Calculated properties

r2SCAN+rVV10 run on SnHgRb₂Te₄ (I4̄2m, tetragonal), (2 1 1) face finished: surface energy γ = 0.35 J m⁻²
r2SCAN run on TbCu2In (Fm-3m) finished: modulus of elasticity in shear = 44 GPa, Young's modulus E = 115 GPa